First-principles data

Crystal	Space group	System	Method	Remark	Mean in-plane stress, positive in tension [GPa]
InAlO3	R3	-1.5% biaxial strain in the (0001) plane, other dimensions held	PBEsol	-	-7.190
trigonal GaGe2SbTe5	P3m1	-2.4% biaxial (0001) strain at constant perpendicular cell length	rev-vdW-DF2	-	-2.675
cubic rubidium mercury fluoride (RbHgF3)	Pm-3m	+3% biaxial (001) strain at constant perpendicular cell length	PBE	-	2.888
SiO2	P6222	+1.5% biaxial strain in the (10-10) plane	PBE	-	3.108
YBiV2O8	I-4m2	+3% biaxial strain in the (110) plane, other dimensions held	PBEsol	-	8.133
monoclinic In2SeTe	Cm	-3.6% (001) biaxial strain	PBE+D3(BJ)	-	-2.700
monoclinic Ca4GeN4	P21/c	+3% (010) biaxial strain	r2SCAN	-	5.330
tetragonal RuPt4 intermetallic	I4/mmm	-0.75% (001) biaxial strain	PBE	-	-2.766
monoclinic GeN8Si5	Pm	-3% (001) biaxial strain	r2SCAN	-	-15.33
orthorhombic LiO2Sb	Pmma	+2% (001) biaxial strain	PBE	-	3.381
Ge2Sb2SeTe4	Cm	-4.5% biaxial strain in the (010) plane, other dimensions held	PBEsol	-	-5.614
Ba3HfTi2O9	P4mm	-2.4% biaxial strain in the (001) plane	PBE	-	-5.066
monoclinic HfO8Si2Sn	P2	+2% biaxial (010) strain at constant perpendicular cell length	PBE	-	7.133
copper	-	+2% (001) biaxial strain	PBEsol	doubtful	2.292
ScIn3O6	R3	+3% biaxial strain in the (0001) plane	PBEsol	-	8.982
arsenopyrite (iron arsenic sulfide)	-	-2.25% biaxial (001) strain at constant perpendicular cell length	PBEsol	-	-11.26
monoclinic Ge9Si7	Pm	-2.4% (100) biaxial strain	PBEsol	-	-4.513
hexagonal SrHfCu10 intermetallic	P6/mmm	-1.5% (10-10) biaxial strain	PBEsol	doubtful	-3.425
trigonal GeSn2Te3	P-3m1	-1% (11-20) biaxial strain	PBEsol	-	-0.969
orthorhombic hafnium zirconium oxide (Hf3ZrO8)	Amm2	+1.6% (001) biaxial strain	PBE	-	8.483
orthorhombic tungsten molybdenum telluride (WMo3Te8)	Imm2	+3% (010) biaxial strain	rev-vdW-DF2	-	4.084
trigonal Ga2Ge2Te5	P-3m1	+0.8% (0001) biaxial strain	rev-vdW-DF2	-	0.602
HfNbO4	Pmmn	+1.5% biaxial strain in the (001) plane, other dimensions held	PBE	-	8.201
B20 cobalt monosilicide	P213	-4.5% (001) biaxial strain	WC	doubtful	-22.91
Cu2O	Pn-3m	+1.5% biaxial strain in the (001) plane	PBE	doubtful	0.715
monoclinic SeTe7W4	Pm	-3% (001) biaxial strain	PBE+D3(BJ)	-	-5.607
monoclinic indium scandium oxide (InScO3)	C2/m	+3% biaxial (010) strain at constant perpendicular cell length	PBE	-	8.752
Sc3In3AlN7	Cm	+3% biaxial strain in the (001) plane	r2SCAN	-	11.92
orthorhombic IrAgCuIn intermetallic	Pmmm	-2.25% biaxial (001) strain at constant perpendicular cell length	PBEsol	doubtful	-10.29
CuNi4GaSe8	F-43m	+0.75% biaxial strain in the (110) plane	PBEsol	doubtful	0.951
sphalerite (zinc sulfide)	-	+2.4% (001) biaxial strain	LDA	doubtful	2.074
tetragonal barium zirconium tin oxide (Ba2ZrSnO6)	P4/mmm	+2.4% biaxial (001) strain at constant perpendicular cell length	PBE	-	7.171